DFT results

| Crystal | Space group | Case | Theory | γ_surf [J/m2] |
|---|---|---|---|---|
| Ti2SnN3Br | #123 | (1 1 0) surface plane, 6.5 Å film | PBEsol | 0.26 |